First-principles data

pseudomorphic Ta on bare θ-TaN(0001), ending in Ta by r²SCAN+rVV10 -> lower in-plane principal strain of the pseudomorphic layer, reference its own bcc (110) (tensile +) -11.1 %, higher principal coherency strain in the film, against its own bcc (110) (positive if tensile) 8.9 %, biaxial strain ε vs. fcc (111) at equal volume per atom (tensile > 0) -0.2 %
H-covered 4H-SiC(0001), reaction Al(CH3)3(g) + H* → Al(CH3)2* + CH4(g) (exchange with a surface group; the two bonds swap partners) at a surface Si atom, 0.98 nm² cell by transition-state theory on ωB97M-V//r²SCAN+rVV10 with a CCSD(T) cluster correction (remark: not checked against measurements) -> decadic logarithm of the rate per available site in 1/s, from the gas phase over the barrier, at 1 Torr and 1100 °C -5.5, decadic logarithm of the rate per available site in 1/s, from the gas phase over the barrier, at 1 Torr and 1350 °C -4.6, decadic logarithm of the rate per available site in 1/s, from the gas phase over the barrier, at 1 Torr and 1600 °C -3.9, base-10 logarithm of the rate constant (s⁻¹) at 1100 °C, with the adsorbed state as the initial state 4.3
diamond cubic Si, Zn_{Si}-Va_{Si}, net spin 0 μB at charge 0 and 1 μB at charge -1 by hybrid DFT (HSE06) (remark: it has rearranged away from the named sites; such energies were too low in their lab check) -> vertical luminescence energy for conduction-band electron capture, initial defect charge 0 0.39 eV, vertical photoionisation energy for electron release from charge state -1 0.47 eV, vertical optical emission energy, defect to valence band, charge -1 before capture 0.66 eV, vertical optical ionization energy, hole to the valence band, initial charge state 0 0.74 eV
single gas-phase pair of neutral Zn and Ge atoms, lowest electronic state found, head-on collision, by centre-of-mass energy by scalar-relativistic ωB97M-V (remark: not checked against measurements) -> r_min at 1 eV 1.905 Å, r_min at 3 eV 1.747 Å, r_min at 10 eV 1.509 Å, r_min at 30 eV 1.263 Å, r_min at 100 eV 1.005 Å, r_min at 300 eV 0.794 Å
layered hexagonal GaN co-doped with 8.33 cat% Sr and 8.33 cat% Ti, held flat, stress-free, one quasi-random Ga40Sr4Ti4N48 cell by DFT (r2SCAN) (remark: not checked against measurements) -> ΔE relative to wurtzite 402.4 meV per formula unit
zinc-blende GaAs (space group F-43m), interstitial Ni, in the growth that favours it most, with chemical potentials relative to the elements of -0.27 eV for Ni by r²SCAN with HSE06 band edges (remark: a lower state may be missing; the defect may not keep this charge in a larger cell; not checked against measurements) -> defect formation energy ΔHD,q (q = +3, EF = EV) 2.45 eV, defect formation energy ΔHD,q (q = +2, EF = EV) 2.10 eV
rutile phase of TiO2, (001) film strained 50% of the way to the lattice of IrO2, space group P42/mnm, the ideal rutile cell's axes a ≤ b by DFT-LDA (remark: the same calculation in PBEsol on the r2SCAN+rVV10 structure missed its lab check) -> ε∞ along a 7.57, ion-clamped dielectric constant along b 7.57, high-frequency dielectric constant along c 8.78
amorphous Ta2O5 with 4.7 OH per nm², tetrakis(dimethylamido)hafnium adsorbed on a full inhibitor layer of aniline (bound by aniline + OH* → C6H6N* + H2O; 3.9 per nm²), 1.27 nm² cell by ωB97M-V//r²SCAN+rVV10 (remark: not checked against measurements; one patch of a glass that a learned potential made; the slab has a lower form) -> molecular E_ads, negative for exothermic adsorption -0.87 eV